Ga<sub>6</sub>MoTi [P4/mmm] by r2SCAN => interband ε<sub>2</sub> at 3 eV 29, interband ε<sub>2</sub> at 5 eV 19
AgCa<sub>2</sub>Sb<sub>2</sub> [C2/m] by r²SCAN+rVV10 => interband ε<sub>2</sub> at 0.5 eV 19, interband ε<sub>2</sub> at 0.75 eV 18, interband ε<sub>2</sub> at 1 eV 18, interband ε<sub>2</sub> at 1.25 eV 16, interband ε<sub>2</sub> at 1.5 eV 15, interband ε<sub>2</sub> at 2 eV 12
layered Li2MnO3 [C2/m] by r²SCAN+U => electron DOS effective mass 12 m₀, N<sub>c</sub> at 300 K 1e+21 cm⁻³, E(next same-spin CB) − E(lowest CB) 0.05 eV, effective mass of holes 15 m₀, density-of-states mass m<sub>d</sub>* for holes 18 m₀, effective valence band density of states (300 K) 1.9e+21 cm⁻³
Ag3Zn2 [C2/c] by r2SCAN => real part of the relative permittivity at 633 nm -18, ε<sub>2</sub> at 633 nm 8.4
SrMg2Ag4Al [R-3m] by r2SCAN => nearest-neighbour Ag–Al distance 2.62 Å, nearest-neighbour Mg–Ag distance 2.74 Å, nearest-neighbour Sr–Ag distance 3.37 Å
Ga<sub>5</sub>MgRu<sub>6</sub> [Immm] by r2SCAN => electron occupation of the 4d subshell per ruthenium atom 7.5, normalized first moment of the occupied Ru 4d projected density of states about E<sub>F</sub> -2.02 eV, electron occupation of the 4s subshell per gallium atom 1.0, normalized first moment of the occupied Ga 4s projected density of states about E<sub>F</sub> -7.29 eV, electron occupation of the 4p subshell per gallium atom 2.1, normalized first moment of the occupied Ga 4p projected density of states about E<sub>F</sub> -3.70 eV
BaCaSn [P-62m] by r2SCAN => formation energy per atom -0.78 eV per atom
GeNiV [Pnma] by r2SCAN => average partial charge on vanadium by Bader partitioning 1.08 e, average partial charge on nickel by Bader partitioning -0.43 e, average partial charge on germanium by Bader partitioning -0.64 e
Cr<sub>4</sub>Cu<sub>3</sub>O<sub>12</sub>Sr [Im-3] by r²SCAN+U => elastic modulus c<sub>11</sub> 407 GPa, elastic modulus c<sub>12</sub> 129 GPa, elastic modulus c<sub>44</sub> 113 GPa
Ag<sub>2</sub>Bi<sub>5</sub>Sr<sub>5</sub> [C2/m] by r²SCAN+rVV10 => formation energy per atom -0.83 eV per atom
Pb2US4I [C2/m] by r²SCAN+rVV10 => distance to the convex hull 40 meV per atom, energy of cohesion 4.29 eV per atom, D<sub>calc</sub> 6.69 g cm⁻³, ΔH<sub>f</sub> (incl. SOC) -0.991 eV per atom
Fe<sub>2</sub>GaNi [P4/mmm] by r2SCAN => Fe magnetic moment 2.77 μB, Ni magnetic moment 0.39 μB, Ga magnetic moment -0.10 μB